Calculated properties

ordered Rb0.5Na0.5SbO2 [C2] was studied in r²SCAN, where its first-neighbor distance r(Sb–O) equals 1.97 Å, its first-neighbor distance r(Na–O) equals 2.34 Å and its first-neighbor distance r(Rb–O) equals 2.73 Å.
Within r²SCAN, TaV6Ru5 [Immm] is found to have a first-neighbor distance r(V–Ru) of 2.57 Å and a first-neighbor distance r(Ta–V) of 2.61 Å.
NaLi2LaP2 [P-3m1] was studied in r²SCAN, where its first-neighbor distance r(Li–P) equals 2.58 Å, its first-neighbor distance r(Na–Li) equals 2.73 Å and its first-neighbor distance r(La–P) equals 3.07 Å.
Cm6WO12 [R-3] was studied in r²SCAN, where its first-neighbor distance r(W–O) equals 1.94 Å and its Cm–O nearest-neighbor distance equals 2.27 Å.
Within r²SCAN, KLiAgPS4 [I-4] is found to have a first-neighbor distance r(P–S) of 2.05 Å, a first-neighbor distance r(Li–S) of 2.50 Å, a first-neighbor distance r(Ag–S) of 2.61 Å and a first-neighbor distance r(K–S) of 3.17 Å.
Zr4RuCu3 [P4/mmm] was studied in r²SCAN, where its first-neighbor distance r(Zr–Cu) equals 2.82 Å and its first-neighbor distance r(Zr–Ru) equals 2.82 Å.
La3RhPt8 [R-3m] was studied in r²SCAN, where its nearest-neighbour Pt–Pt distance equals 2.71 Å, its first-neighbor distance r(Rh–Pt) equals 2.72 Å and its first-neighbor distance r(La–Pt) equals 3.11 Å.
Y4SiS3 [Pm-3m] was studied in r²SCAN, where its first-neighbor distance r(Y–S) equals 2.81 Å and its first-neighbor distance r(Y–Si) equals 2.81 Å.
Within r2SCAN+rVV10, Rb2CaThTe4 [P2/m] is found to have a first-neighbor distance r(Th–Te) of 3.11 Å, a first-neighbor distance r(Ca–Te) of 3.20 Å and a first-neighbor distance r(Rb–Te) of 3.59 Å.
PdCu2Zn5 [I4/mmm] was studied in r²SCAN, where its first-neighbor distance r(Cu–Zn) equals 2.53 Å, its first-neighbor distance r(Pd–Zn) equals 2.68 Å and its nearest-neighbour Zn–Zn distance equals 2.68 Å.
Within r2SCAN+rVV10, C8H4N2 [P2_1/c] is found to have a first-neighbor distance r(C–H) of 1.08 Å, a first-neighbor distance r(C–N) of 1.16 Å and a nearest-neighbour C–C distance of 1.38 Å.
NbFeSb [F-43m] was studied in r²SCAN, where its first-neighbor distance r(Fe–Sb) equals 2.57 Å and its first-neighbor distance r(Nb–Fe) equals 2.57 Å.